interstitial oxygen in amorphous indium gallium oxide (In:Ga = 3:1) (at a site where it relaxes in charge state 0 to a peroxide ion, with O–In bonds of 2.09 and 2.23 Å on one O and 2.20 and 2.22 Å on the other) was studied in HSE06 (remark: a learned potential made the glass; not checked against measurements, and a related check on crystals missed; the RPA puts such levels lower in energy; one site in one model), where its trap depth Ec − Et (2-/0) equals 0.49 eV.

Within r2SCAN on HSE06 geometries, the (C_O–C_O) defect complex in monoclinic HfO₂ (P2₁/c, monoclinic) (charge -1, spin 1/2, on the O site with 4 Hf at a mean 2.20 Å and the O site with 3 Hf at a mean 2.08 Å, about C1 symmetry, nucleus: C with 1 C at 1.47 Å and 3 Hf at 2.14 to 2.23 Å, part of the defect and with the most spin) is found to have a Voronoi spin population of the atom of 0.408 electrons.